Simulation summary

Compound & Space group & Case & Method & Cell volume per atom [Å³ per atom] \\
\hline
Cr3 O8 Sn1 & C2/m & ε$_{biax}$ = +0.75% in the (001) plane & MACE-MPA-0 (machine-learned potential) & 10.8 \\